{"compound": "zinc oxide", "system": "C-on-O substitution, neutral defect with 2 unpaired electrons, concentration 1 × 10²⁰ cm⁻³", "method": "HSE06 (partly with r2SCAN force constants) + T-matrix and Boltzmann transport", "remark": "the same calculation in r2SCAN missed its lab check; leaves out scattering by the defect's spin or reorientation; the change in the bonds probably reaches beyond the atoms calculated; from a small supercell, whose images affect the defect strongly", "mode-averaged phonon-defect scattering rate at 1.5 THz with only the interatomic force constants (IFCs) perturbed [ns⁻¹]": 21, "mode-averaged phonon-defect scattering rate at 2 THz with only the interatomic force constants (IFCs) perturbed [ns⁻¹]": 49, "mode-averaged phonon-defect scattering rate at 3 THz with only the interatomic force constants (IFCs) perturbed [ns⁻¹]": 39, "mode-averaged phonon-defect scattering rate at 4 THz with only the interatomic force constants (IFCs) perturbed [ns⁻¹]": 23}
{"compound": "BN", "space_group": "F-43m", "system": "Mg on B's site, charge -1, no free-carrier scattering, 1e20 defects/cm³", "method": "PBEsol (partly with r2SCAN force constants) + T-matrix and Boltzmann transport", "remark": "the same calculation in r2SCAN missed its lab check on dopants that give free carriers; the defect's scattering is probably a little low", "mode-averaged phonon-defect scattering rate at 3 THz with only the interatomic force constants (IFCs) perturbed [ns⁻¹]": 0.18, "mode-averaged phonon-defect scattering rate at 4 THz with only the interatomic force constants (IFCs) perturbed [ns⁻¹]": 0.61, "mode-averaged phonon-defect scattering rate at 6 THz with only the interatomic force constants (IFCs) perturbed [ns⁻¹]": 4.1, "mode-averaged phonon-defect scattering rate at 8 THz with only the interatomic force constants (IFCs) perturbed [ns⁻¹]": 23, "mode-averaged phonon-defect scattering rate at 12 THz with only the interatomic force constants (IFCs) perturbed [ns⁻¹]": 230, "mode-averaged phonon-defect scattering rate at 16 THz with only the interatomic force constants (IFCs) perturbed [ns⁻¹]": 120}
{"compound": "zinc-blende InAs", "space_group": "F-43m", "system": "interstitial Si, charge +2, no free-carrier scattering, 1e20 defects/cm³", "method": "r2SCAN + T-matrix and Boltzmann transport", "remark": "this method missed its lab check on dopants that give free carriers; the defect's scattering is probably a little low; the host's gap nearly or wholly closes in this functional", "mode-averaged phonon-defect scattering rate at 0.5 THz with only the interatomic force constants (IFCs) perturbed [ns⁻¹]": 0.021, "mode-averaged phonon-defect scattering rate at 1 THz with only the interatomic force constants (IFCs) perturbed [ns⁻¹]": 1.7, "mode-averaged phonon-defect scattering rate at 1.5 THz with only the interatomic force constants (IFCs) perturbed [ns⁻¹]": 50, "mode-averaged phonon-defect scattering rate at 2 THz with only the interatomic force constants (IFCs) perturbed [ns⁻¹]": 86}
{"compound": "C", "space_group": "Fd-3m", "system": "interstitial Si, neutral, 2 unpaired electrons, 1e20 defects/cm³", "method": "PBEsol (partly with r2SCAN force constants) + T-matrix and Boltzmann transport", "remark": "the same calculation in r2SCAN missed its lab check; leaves out scattering by the defect's spin or reorientation; from a small supercell, whose images affect the defect strongly", "mode-averaged phonon-defect scattering rate at 4 THz with only the interatomic force constants (IFCs) perturbed [ns⁻¹]": 0.59, "mode-averaged phonon-defect scattering rate at 6 THz with only the interatomic force constants (IFCs) perturbed [ns⁻¹]": 3.8, "mode-averaged phonon-defect scattering rate at 8 THz with only the interatomic force constants (IFCs) perturbed [ns⁻¹]": 64, "mode-averaged phonon-defect scattering rate at 12 THz with only the interatomic force constants (IFCs) perturbed [ns⁻¹]": 89, "mode-averaged phonon-defect scattering rate at 16 THz with only the interatomic force constants (IFCs) perturbed [ns⁻¹]": 190, "mode-averaged phonon-defect scattering rate at 24 THz with only the interatomic force constants (IFCs) perturbed [ns⁻¹]": 130}
{"compound": "indium phosphide", "system": "As-on-In substitution, defect conc. 1E20/cm³, charge 0", "method": "HSE06 (partly with r2SCAN force constants) + T-matrix and Boltzmann transport", "remark": "the same calculation in r2SCAN missed its lab check; from a small supercell, whose images affect the defect strongly", "mode-averaged phonon-defect scattering rate at 0.5 THz with only the interatomic force constants (IFCs) perturbed [ns⁻¹]": 0.80, "mode-averaged phonon-defect scattering rate at 1 THz with only the interatomic force constants (IFCs) perturbed [ns⁻¹]": 28, "mode-averaged phonon-defect scattering rate at 1.5 THz with only the interatomic force constants (IFCs) perturbed [ns⁻¹]": 170, "mode-averaged phonon-defect scattering rate at 2 THz with only the interatomic force constants (IFCs) perturbed [ns⁻¹]": 54, "mode-averaged phonon-defect scattering rate at 3 THz with only the interatomic force constants (IFCs) perturbed [ns⁻¹]": 18}
{"compound": "4H-silicon carbide", "system": "Sc-on-C substitution, 4H crystal, +1 charged defects at 1E20 cm^-3, Sc relaxes away from the C h-site, interstitial-like with an adjacent vacancy, no scattering by free electrons or holes", "method": "PBEsol (partly with r2SCAN force constants) + T-matrix and Boltzmann transport", "remark": "the same calculation in r2SCAN missed its lab check on dopants that give free carriers; the defect's scattering is probably a little low; from a small supercell, whose images affect the defect strongly", "mode-averaged phonon-defect scattering rate at 2 THz with only the interatomic force constants (IFCs) perturbed [ns⁻¹]": 0.39, "mode-averaged phonon-defect scattering rate at 3 THz with only the interatomic force constants (IFCs) perturbed [ns⁻¹]": 2.3, "mode-averaged phonon-defect scattering rate at 4 THz with only the interatomic force constants (IFCs) perturbed [ns⁻¹]": 9.0, "mode-averaged phonon-defect scattering rate at 6 THz with only the interatomic force constants (IFCs) perturbed [ns⁻¹]": 130, "mode-averaged phonon-defect scattering rate at 8 THz with only the interatomic force constants (IFCs) perturbed [ns⁻¹]": 210, "mode-averaged phonon-defect scattering rate at 12 THz with only the interatomic force constants (IFCs) perturbed [ns⁻¹]": 220}
{"compound": "gallium nitride", "system": "Li-on-Ga substitution, charge -2, defect conc. 1E20 cm-3, w/o free-carrier scattering", "method": "PBEsol (partly with r2SCAN force constants) + T-matrix and Boltzmann transport", "remark": "the same calculation in r2SCAN missed its lab check on dopants that give free carriers; the defect's scattering is probably a little low", "mode-averaged phonon-defect scattering rate at 1 THz with only the interatomic force constants (IFCs) perturbed [ns⁻¹]": 0.066, "mode-averaged phonon-defect scattering rate at 1.5 THz with only the interatomic force constants (IFCs) perturbed [ns⁻¹]": 0.34, "mode-averaged phonon-defect scattering rate at 2 THz with only the interatomic force constants (IFCs) perturbed [ns⁻¹]": 1.2, "mode-averaged phonon-defect scattering rate at 3 THz with only the interatomic force constants (IFCs) perturbed [ns⁻¹]": 11, "mode-averaged phonon-defect scattering rate at 4 THz with only the interatomic force constants (IFCs) perturbed [ns⁻¹]": 90, "mode-averaged phonon-defect scattering rate at 6 THz with only the interatomic force constants (IFCs) perturbed [ns⁻¹]": 67}
{"compound": "aluminum nitride", "system": "Ir-on-Al substitution, charge +2, defect conc. 1E20 cm-3, w/o free-carrier scattering", "method": "HSE06 (partly with r2SCAN force constants) + T-matrix and Boltzmann transport", "remark": "the same calculation in r2SCAN missed its lab check on dopants that give free carriers; the defect's scattering is probably a little low; from a small supercell, whose images affect the defect strongly", "mode-averaged phonon-defect scattering rate at 2 THz with only the interatomic force constants (IFCs) perturbed [ns⁻¹]": 0.81, "mode-averaged phonon-defect scattering rate at 3 THz with only the interatomic force constants (IFCs) perturbed [ns⁻¹]": 6.7, "mode-averaged phonon-defect scattering rate at 4 THz with only the interatomic force constants (IFCs) perturbed [ns⁻¹]": 61, "mode-averaged phonon-defect scattering rate at 6 THz with only the interatomic force constants (IFCs) perturbed [ns⁻¹]": 57, "mode-averaged phonon-defect scattering rate at 8 THz with only the interatomic force constants (IFCs) perturbed [ns⁻¹]": 93, "mode-averaged phonon-defect scattering rate at 12 THz with only the interatomic force constants (IFCs) perturbed [ns⁻¹]": 91}
{"compound": "zinc-blende AlAs", "space_group": "F-43m", "system": "P on Al's site, neutral, 1e20 defects/cm³", "method": "r2SCAN + T-matrix and Boltzmann transport", "remark": "this method missed its lab check", "mode-averaged phonon-defect scattering rate at 0.5 THz with only the interatomic force constants (IFCs) perturbed [ns⁻¹]": 0.24, "mode-averaged phonon-defect scattering rate at 1 THz with only the interatomic force constants (IFCs) perturbed [ns⁻¹]": 5.4, "mode-averaged phonon-defect scattering rate at 1.5 THz with only the interatomic force constants (IFCs) perturbed [ns⁻¹]": 66, "mode-averaged phonon-defect scattering rate at 2 THz with only the interatomic force constants (IFCs) perturbed [ns⁻¹]": 240, "mode-averaged phonon-defect scattering rate at 3 THz with only the interatomic force constants (IFCs) perturbed [ns⁻¹]": 69, "mode-averaged phonon-defect scattering rate at 4 THz with only the interatomic force constants (IFCs) perturbed [ns⁻¹]": 52}
{"compound": "β-gallium oxide", "space_group": "C2/m", "system": "P-on-Ga substitution, 1 × 10²⁰ defects per cm³ on tetrahedral gallium sites, each of charge +2, excluding scattering by free electrons and holes", "method": "r2SCAN + T-matrix and Boltzmann transport", "remark": "this method missed its lab check on dopants that give free carriers; the defect's scattering is probably a little low", "mode-averaged phonon-defect scattering rate at 1.5 THz with only the interatomic force constants (IFCs) perturbed [ns⁻¹]": 2.8, "mode-averaged phonon-defect scattering rate at 2 THz with only the interatomic force constants (IFCs) perturbed [ns⁻¹]": 14, "mode-averaged phonon-defect scattering rate at 3 THz with only the interatomic force constants (IFCs) perturbed [ns⁻¹]": 74, "mode-averaged phonon-defect scattering rate at 4 THz with only the interatomic force constants (IFCs) perturbed [ns⁻¹]": 95, "mode-averaged phonon-defect scattering rate at 6 THz with only the interatomic force constants (IFCs) perturbed [ns⁻¹]": 98}
{"compound": "indium gallium zinc oxide", "space_group": "R3m", "system": "La-on-In substitution, ordered host, 1×10²⁰ defects per cm³ in charge state 0", "method": "PBEsol (partly with r2SCAN force constants) + T-matrix and Boltzmann transport", "remark": "the same calculation in r2SCAN missed its lab check; the real, disordered material conducts heat much less well", "mode-averaged phonon-defect scattering rate at 0.5 THz with only the interatomic force constants (IFCs) perturbed [ns⁻¹]": 0.0085, "mode-averaged phonon-defect scattering rate at 1 THz with only the interatomic force constants (IFCs) perturbed [ns⁻¹]": 0.14, "mode-averaged phonon-defect scattering rate at 1.5 THz with only the interatomic force constants (IFCs) perturbed [ns⁻¹]": 1.1, "mode-averaged phonon-defect scattering rate at 2 THz with only the interatomic force constants (IFCs) perturbed [ns⁻¹]": 39, "mode-averaged phonon-defect scattering rate at 3 THz with only the interatomic force constants (IFCs) perturbed [ns⁻¹]": 21, "mode-averaged phonon-defect scattering rate at 4 THz with only the interatomic force constants (IFCs) perturbed [ns⁻¹]": 33}
{"compound": "silicon", "system": "substitutional Sn, defect conc. 1E20/cm³, charge 0", "method": "HSE06 (partly with r2SCAN force constants) + T-matrix and Boltzmann transport", "remark": "the same calculation in r2SCAN missed its lab check", "mode-averaged phonon-defect scattering rate at 1 THz with only the interatomic force constants (IFCs) perturbed [ns⁻¹]": 0.0060, "mode-averaged phonon-defect scattering rate at 1.5 THz with only the interatomic force constants (IFCs) perturbed [ns⁻¹]": 0.032, "mode-averaged phonon-defect scattering rate at 2 THz with only the interatomic force constants (IFCs) perturbed [ns⁻¹]": 0.12, "mode-averaged phonon-defect scattering rate at 3 THz with only the interatomic force constants (IFCs) perturbed [ns⁻¹]": 1.6, "mode-averaged phonon-defect scattering rate at 4 THz with only the interatomic force constants (IFCs) perturbed [ns⁻¹]": 24, "mode-averaged phonon-defect scattering rate at 6 THz with only the interatomic force constants (IFCs) perturbed [ns⁻¹]": 20}
{"compound": "cubic boron phosphide", "system": "C-on-P substitution, charge -1, defect conc. 1E20 cm-3, w/o free-carrier scattering", "method": "PBEsol (partly with r2SCAN force constants) + T-matrix and Boltzmann transport", "remark": "the same calculation in r2SCAN missed its lab check on dopants that give free carriers; from a small supercell, whose images affect the defect strongly", "mode-averaged phonon-defect scattering rate at 1.5 THz with only the interatomic force constants (IFCs) perturbed [ns⁻¹]": 0.0010, "mode-averaged phonon-defect scattering rate at 2 THz with only the interatomic force constants (IFCs) perturbed [ns⁻¹]": 0.0044, "mode-averaged phonon-defect scattering rate at 3 THz with only the interatomic force constants (IFCs) perturbed [ns⁻¹]": 0.040, "mode-averaged phonon-defect scattering rate at 4 THz with only the interatomic force constants (IFCs) perturbed [ns⁻¹]": 0.20, "mode-averaged phonon-defect scattering rate at 6 THz with only the interatomic force constants (IFCs) perturbed [ns⁻¹]": 2.1, "mode-averaged phonon-defect scattering rate at 8 THz with only the interatomic force constants (IFCs) perturbed [ns⁻¹]": 9.5}
{"compound": "cubic BAs", "space_group": "F-43m", "system": "Ga on B's site, neutral, 1e20 defects/cm³", "method": "PBEsol (partly with r2SCAN force constants) + T-matrix and Boltzmann transport", "remark": "the same calculation in r2SCAN missed its lab check", "mode-averaged phonon-defect scattering rate at 1.5 THz with only the interatomic force constants (IFCs) perturbed [ns⁻¹]": 0.094, "mode-averaged phonon-defect scattering rate at 2 THz with only the interatomic force constants (IFCs) perturbed [ns⁻¹]": 0.33, "mode-averaged phonon-defect scattering rate at 3 THz with only the interatomic force constants (IFCs) perturbed [ns⁻¹]": 2.8, "mode-averaged phonon-defect scattering rate at 4 THz with only the interatomic force constants (IFCs) perturbed [ns⁻¹]": 45, "mode-averaged phonon-defect scattering rate at 6 THz with only the interatomic force constants (IFCs) perturbed [ns⁻¹]": 37, "mode-averaged phonon-defect scattering rate at 8 THz with only the interatomic force constants (IFCs) perturbed [ns⁻¹]": 18}
{"compound": "indium nitride", "system": "H-on-N substitution, charge +2, defect conc. 1E20 cm-3, w/o free-carrier scattering", "method": "HSE06 (partly with r2SCAN force constants) + T-matrix and Boltzmann transport", "remark": "the same calculation in r2SCAN missed its lab check on dopants that give free carriers; the defect's scattering is probably a little low; rough, as an atom is too loosely held to be harmonic", "mode-averaged phonon-defect scattering rate at 0.5 THz with only the interatomic force constants (IFCs) perturbed [ns⁻¹]": 0.054, "mode-averaged phonon-defect scattering rate at 1 THz with only the interatomic force constants (IFCs) perturbed [ns⁻¹]": 2.8, "mode-averaged phonon-defect scattering rate at 1.5 THz with only the interatomic force constants (IFCs) perturbed [ns⁻¹]": 270, "mode-averaged phonon-defect scattering rate at 2 THz with only the interatomic force constants (IFCs) perturbed [ns⁻¹]": 34, "mode-averaged phonon-defect scattering rate at 3 THz with only the interatomic force constants (IFCs) perturbed [ns⁻¹]": 58, "mode-averaged phonon-defect scattering rate at 4 THz with only the interatomic force constants (IFCs) perturbed [ns⁻¹]": 69}
{"compound": "gallium phosphide", "system": "Y-on-Ga substitution, defect conc. 1E20/cm³, charge 0", "method": "r2SCAN + T-matrix and Boltzmann transport", "remark": "this method missed its lab check", "mode-averaged phonon-defect scattering rate at 0.5 THz with only the interatomic force constants (IFCs) perturbed [ns⁻¹]": 0.059, "mode-averaged phonon-defect scattering rate at 1 THz with only the interatomic force constants (IFCs) perturbed [ns⁻¹]": 1.2, "mode-averaged phonon-defect scattering rate at 1.5 THz with only the interatomic force constants (IFCs) perturbed [ns⁻¹]": 13, "mode-averaged phonon-defect scattering rate at 2 THz with only the interatomic force constants (IFCs) perturbed [ns⁻¹]": 210, "mode-averaged phonon-defect scattering rate at 3 THz with only the interatomic force constants (IFCs) perturbed [ns⁻¹]": 78}
{"compound": "zinc-blende GeSi", "system": "Mn-on-Si substitution, 1×10²⁰ neutral defects per cm³, each with 3 unpaired electrons, host modeled as ordered", "method": "r2SCAN + T-matrix and Boltzmann transport", "remark": "this method missed its lab check; leaves out scattering by the defect's spin or reorientation; rough, as its electronic state depends on the k-points; the real, disordered material conducts heat much less well; sensitive to a small gap between the defect's levels", "mode-averaged phonon-defect scattering rate at 0.5 THz with only the interatomic force constants (IFCs) perturbed [ns⁻¹]": 0.19, "mode-averaged phonon-defect scattering rate at 1 THz with only the interatomic force constants (IFCs) perturbed [ns⁻¹]": 4.6, "mode-averaged phonon-defect scattering rate at 1.5 THz with only the interatomic force constants (IFCs) perturbed [ns⁻¹]": 71, "mode-averaged phonon-defect scattering rate at 2 THz with only the interatomic force constants (IFCs) perturbed [ns⁻¹]": 230, "mode-averaged phonon-defect scattering rate at 3 THz with only the interatomic force constants (IFCs) perturbed [ns⁻¹]": 110, "mode-averaged phonon-defect scattering rate at 4 THz with only the interatomic force constants (IFCs) perturbed [ns⁻¹]": 87}
{"compound": "germanium", "system": "substitutional P, charge +1, defect conc. 1E20 cm-3, w/o free-carrier scattering", "method": "PBEsol (partly with r2SCAN force constants) + T-matrix and Boltzmann transport", "remark": "the same calculation in r2SCAN missed its lab check on dopants that give free carriers; the host's gap nearly or wholly closes in this functional", "mode-averaged phonon-defect scattering rate at 0.5 THz with only the interatomic force constants (IFCs) perturbed [ns⁻¹]": 0.0011, "mode-averaged phonon-defect scattering rate at 1 THz with only the interatomic force constants (IFCs) perturbed [ns⁻¹]": 0.024, "mode-averaged phonon-defect scattering rate at 1.5 THz with only the interatomic force constants (IFCs) perturbed [ns⁻¹]": 0.32, "mode-averaged phonon-defect scattering rate at 2 THz with only the interatomic force constants (IFCs) perturbed [ns⁻¹]": 6.5, "mode-averaged phonon-defect scattering rate at 3 THz with only the interatomic force constants (IFCs) perturbed [ns⁻¹]": 14, "mode-averaged phonon-defect scattering rate at 4 THz with only the interatomic force constants (IFCs) perturbed [ns⁻¹]": 1.6}
{"compound": "baddeleyite-type hafnium oxide", "system": "Si-on-Hf substitution, neutral charge state, relaxed off-site Si, defect density 1e20 cm^-3", "method": "r2SCAN + T-matrix and Boltzmann transport", "remark": "this method missed its lab check; the host's anharmonic force constants fit less well than usual", "mode-averaged phonon-defect scattering rate at 1.5 THz with only the interatomic force constants (IFCs) perturbed [ns⁻¹]": 14, "mode-averaged phonon-defect scattering rate at 2 THz with only the interatomic force constants (IFCs) perturbed [ns⁻¹]": 84, "mode-averaged phonon-defect scattering rate at 3 THz with only the interatomic force constants (IFCs) perturbed [ns⁻¹]": 91, "mode-averaged phonon-defect scattering rate at 4 THz with only the interatomic force constants (IFCs) perturbed [ns⁻¹]": 97, "mode-averaged phonon-defect scattering rate at 6 THz with only the interatomic force constants (IFCs) perturbed [ns⁻¹]": 110, "mode-averaged phonon-defect scattering rate at 8 THz with only the interatomic force constants (IFCs) perturbed [ns⁻¹]": 150}
{"compound": "zinc-blende GaSb", "space_group": "F-43m", "system": "P on Sb's site, neutral, 1e20 defects/cm³", "method": "r2SCAN + T-matrix and Boltzmann transport", "remark": "this method missed its lab check", "mode-averaged phonon-defect scattering rate at 0.5 THz with only the interatomic force constants (IFCs) perturbed [ns⁻¹]": 0.0065, "mode-averaged phonon-defect scattering rate at 1 THz with only the interatomic force constants (IFCs) perturbed [ns⁻¹]": 0.19, "mode-averaged phonon-defect scattering rate at 1.5 THz with only the interatomic force constants (IFCs) perturbed [ns⁻¹]": 4.8, "mode-averaged phonon-defect scattering rate at 2 THz with only the interatomic force constants (IFCs) perturbed [ns⁻¹]": 27, "mode-averaged phonon-defect scattering rate at 3 THz with only the interatomic force constants (IFCs) perturbed [ns⁻¹]": 0.80}
{"compound": "zinc-blende aluminum phosphide", "space_group": "F-43m", "system": "H-on-P substitution, q = +2, H relaxed off-site, no electron–phonon scattering, defect density 1e20 cm⁻³", "method": "HSE06 (partly with r2SCAN force constants) + T-matrix and Boltzmann transport", "remark": "the same calculation in r2SCAN missed its lab check on dopants that give free carriers; the defect's scattering is probably a little low", "mode-averaged phonon-defect scattering rate at 1 THz with only the interatomic force constants (IFCs) perturbed [ns⁻¹]": 0.51, "mode-averaged phonon-defect scattering rate at 1.5 THz with only the interatomic force constants (IFCs) perturbed [ns⁻¹]": 3.3, "mode-averaged phonon-defect scattering rate at 2 THz with only the interatomic force constants (IFCs) perturbed [ns⁻¹]": 16, "mode-averaged phonon-defect scattering rate at 3 THz with only the interatomic force constants (IFCs) perturbed [ns⁻¹]": 200, "mode-averaged phonon-defect scattering rate at 4 THz with only the interatomic force constants (IFCs) perturbed [ns⁻¹]": 130, "mode-averaged phonon-defect scattering rate at 6 THz with only the interatomic force constants (IFCs) perturbed [ns⁻¹]": 86}
{"compound": "wurtzite BeO", "space_group": "P63mc", "system": "Ga on Be's site, charge +1, no free-carrier scattering, 1e20 defects/cm³", "method": "PBEsol (partly with r2SCAN force constants) + T-matrix and Boltzmann transport", "remark": "the same calculation in r2SCAN missed its lab check on dopants that give free carriers; the defect's scattering is probably a little low", "mode-averaged phonon-defect scattering rate at 3 THz with only the interatomic force constants (IFCs) perturbed [ns⁻¹]": 0.22, "mode-averaged phonon-defect scattering rate at 4 THz with only the interatomic force constants (IFCs) perturbed [ns⁻¹]": 0.81, "mode-averaged phonon-defect scattering rate at 6 THz with only the interatomic force constants (IFCs) perturbed [ns⁻¹]": 5.9, "mode-averaged phonon-defect scattering rate at 8 THz with only the interatomic force constants (IFCs) perturbed [ns⁻¹]": 37, "mode-averaged phonon-defect scattering rate at 12 THz with only the interatomic force constants (IFCs) perturbed [ns⁻¹]": 46, "mode-averaged phonon-defect scattering rate at 16 THz with only the interatomic force constants (IFCs) perturbed [ns⁻¹]": 30}
{"compound": "gallium arsenide", "system": "Si-on-As substitution, charge -1, defect conc. 1E20 cm-3, w/o free-carrier scattering", "method": "r2SCAN + T-matrix and Boltzmann transport", "remark": "this method missed its lab check on dopants that give free carriers; the defect's scattering is probably a little low", "mode-averaged phonon-defect scattering rate at 0.5 THz with only the interatomic force constants (IFCs) perturbed [ns⁻¹]": 0.00086, "mode-averaged phonon-defect scattering rate at 1 THz with only the interatomic force constants (IFCs) perturbed [ns⁻¹]": 0.020, "mode-averaged phonon-defect scattering rate at 1.5 THz with only the interatomic force constants (IFCs) perturbed [ns⁻¹]": 0.27, "mode-averaged phonon-defect scattering rate at 2 THz with only the interatomic force constants (IFCs) perturbed [ns⁻¹]": 4.0, "mode-averaged phonon-defect scattering rate at 3 THz with only the interatomic force constants (IFCs) perturbed [ns⁻¹]": 3.9, "mode-averaged phonon-defect scattering rate at 4 THz with only the interatomic force constants (IFCs) perturbed [ns⁻¹]": 0.33}
{"compound": "alpha-alumina", "space_group": "R-3c", "system": "Ce-on-Al substitution, charge +1, defect conc. 1E20 cm-3, w/o free-carrier scattering", "method": "PBEsol (partly with r2SCAN force constants) + T-matrix and Boltzmann transport", "remark": "the same calculation in r2SCAN missed its lab check on dopants that give free carriers; the defect's scattering is probably a little low", "mode-averaged phonon-defect scattering rate at 2 THz with only the interatomic force constants (IFCs) perturbed [ns⁻¹]": 0.94, "mode-averaged phonon-defect scattering rate at 3 THz with only the interatomic force constants (IFCs) perturbed [ns⁻¹]": 5.6, "mode-averaged phonon-defect scattering rate at 4 THz with only the interatomic force constants (IFCs) perturbed [ns⁻¹]": 27, "mode-averaged phonon-defect scattering rate at 6 THz with only the interatomic force constants (IFCs) perturbed [ns⁻¹]": 170, "mode-averaged phonon-defect scattering rate at 8 THz with only the interatomic force constants (IFCs) perturbed [ns⁻¹]": 160, "mode-averaged phonon-defect scattering rate at 12 THz with only the interatomic force constants (IFCs) perturbed [ns⁻¹]": 170}